Calculated properties

formula, symmetry, functional, incompressibility [GPa]
Ag₃AsCs₃P, "R3m, rhombohedral", PBEsol, 23